DFT results

compound & space group & case & theory & remark & highest-frequency Γ mode without LO–TO splitting [cm⁻¹] \\
\hline
HfMoS3Te & P3m1 & - & rev-vdW-DF2 & without LO-TO splitting & 427 \\
cubic Li₃Sb & - & +3.6% shear strain between [110] and [001] & DFT-r2SCAN & without LO-TO splitting & 361 \\
SrCaTi2O6 & Imm2 & - & rigid-ion Morse (force field) & without LO-TO splitting & 880 \\
Ca3YLu2Ir6 & Cmmm & - & PET-OMat-S (machine-learned potential) & without LO-TO splitting & 242 \\
orthorhombic YRhIn₂ & Cmcm, No. 63 & -0.8% biaxial strain in the (100) plane & DFT-HSE06 & without LO-TO splitting & 179 \\
trigonal HfPt₃S₈ & P3̄m1, No. 164 & +3% biaxial strain in the (0001) plane, other dimensions held & rVV10 & without LO-TO splitting & 308 \\
monoclinic CaSF & C2/m, No. 12 & - & DFT-PBEsol & doubtful: it relaxed to a cell whose proportions differ from the given one's by over 8%; without LO-TO splitting & 516 \\
tetragonal Zn₄SeSPo₂ & I4̄, No. 82 & +3% uniaxial strain along [110], other dimensions held & PET-MAD-S 1.6 (machine-learned potential) & without LO-TO splitting & 259 \\
tetragonal LiAlI₄ & I4̄, No. 82 & -1% biaxial strain in the (100) plane & PET-MAD-S 1.6 (machine-learned potential) & without LO-TO splitting & 335 \\
α′-Ag₃In & Pm3̄m, No. 221 & - & WC & without LO-TO splitting & 166 \\
monoclinic RbNaGe₂H₆ & Pm, No. 6 & - & DFT-PBEsol & without LO-TO splitting & 1750 \\
trigonal MgPd₃Ag₂ & P3̄m1, No. 164 & - & DFT-PBEsol & without LO-TO splitting & 255 \\
orthorhombic Cs₂KNaOI₂ & Immm, No. 71 & -1.2% biaxial strain in the (001) plane & DFT-PBEsol & without LO-TO splitting & 263 \\
Ag2InAlS2Se2 & C2 & - & DFT-r2SCAN & without LO-TO splitting & 423 \\
La3Bi6SbAs2 & C2/m & +1% biaxial strain in the (010) plane, other dimensions held & DFT-PBEsol & without LO-TO splitting & 136 \\
BaCo2F6 & P-31m & - & DFT-HSE06 & without LO-TO splitting & 441 \\
cubic Fr₂NaTlF₆ & Fm3̄m, No. 225 & - & DFT-PBEsol & without LO-TO splitting & 436 \\
InSnSb2 & Cmmm & on the lattice of AuSnSb2 & PET-MAD-S 1.6 (machine-learned potential) & without LO-TO splitting & 148 \\
trigonal Al₃NP₂ & P3m1, No. 156 & -3% biaxial strain in the (0001) plane & DFT-PBEsol & without LO-TO splitting & 665 \\
trigonal Ga₃Al₃N₅As & P3m1, No. 156 & - & PET-MAD-S 1.6 (machine-learned potential) & without LO-TO splitting & 781 \\
SnO & Pmn21 & -1% biaxial strain in the (001) plane & r2SCAN+rVV10 & without LO-TO splitting & 533 \\
trigonal SbNO & P3₂, No. 145 & - & DFT-PBEsol & without LO-TO splitting & 825 \\
VIrPb & F-43m & - & DFT-HSE06 & without LO-TO splitting & 184 \\
monoclinic ZnCu₂GeTeSe₃ & Cm, No. 8 & - & DFT-r2SCAN & without LO-TO splitting & 254 \\
pyrite-type MgSe₂ & - & - & DFT-PBEsol & without LO-TO splitting & 266 \\
tetragonal Ca₃AlO₄F & I4/mcm, No. 140 & on the lattice of Sr3AlO4F & DFT-r2SCAN & without LO-TO splitting & 697 \\
monoclinic HPbSeCl & C2/m, No. 12 & +3% biaxial strain in the (001) plane & r2SCAN+rVV10 & without LO-TO splitting & 2381 \\
cubic KTl₂AlF₆ & Fm3̄m, No. 225 & - & SevenNet-l3i5 (machine-learned potential) & without LO-TO splitting & 545 \\
monoclinic Be₂Si₂N₃Sb & C2, No. 5 & - & DFT-r2SCAN & without LO-TO splitting & 969 \\
monoclinic CaY₃Pt₄Mg₂ & C2, No. 5 & - & PET-OMAD-S (machine-learned potential) & without LO-TO splitting & 326 \\
trigonal GaAl₅N₄P₂ & P3m1, No. 156 & at 4.5 GPa & DFT-PBEsol & without LO-TO splitting & 730 \\
Ta3Ga & P4/mmm & - & DFT-PBEsol & without LO-TO splitting & 206 \\